We ran PBE on CsAlGe2S6 [P1] and found that its net spin moment is 0.0 μB/atom.
When ordered PdI₀.₅Br₀.₅Cl [Pc] is calculated with r2SCAN, the net spin moment is 0.0 μB/atom.
We ran r2SCAN on Ba₄Cu₃O₈Tl [I4/mmm] and found that its net spin moment is 0.0 μB/atom.
We ran r2SCAN on C₄GeTa₅ [R3m] and found that its net spin moment is 0.0 μB/atom.